CaGaSiH (P3m1) | PBE | formation energy: -0.37 eV per atom
VMoN (I41md) | PBEsol | formation energy: -0.73 eV per atom
tetragonal CuW (P4/nmm) | PBE | formation energy: 0.34 eV per atom
cubic W3ZrN4 (Pm-3m) | PW91 | formation energy: -0.27 eV per atom
hexagonal WTa2N3 (P-6m2) | LDA (remark: doubtful: it includes the strain energy of another functional's geometry) | formation energy: -1.19 eV per atom
orthorhombic AlGaInSb3 (Imm2) | PBE | formation energy: -0.14 eV per atom
trigonal CuAgIrRh (P3m1) | optB88-vdW | formation energy: 0.14 eV per atom
orthorhombic GaAl2N3 (Immm) | AM05 (remark: doubtful: it includes the strain energy of another functional's geometry) | formation energy: -0.85 eV per atom
tetragonal AlGa2InP4 (P-42m) | PET-OMAD-S (machine-learned potential) | formation energy: -0.38 eV per atom
hexagonal Mo3RuN4 (P-6m2) | PBE (remark: doubtful: it includes the strain energy of another functional's geometry) | formation energy: -0.08 eV per atom
tetragonal TaHfC2 (P4/mmm) | PBE | formation energy: -0.87 eV per atom
cubic Ca4SO3 (Pm-3m) | PBEsol | formation energy: -2.61 eV per atom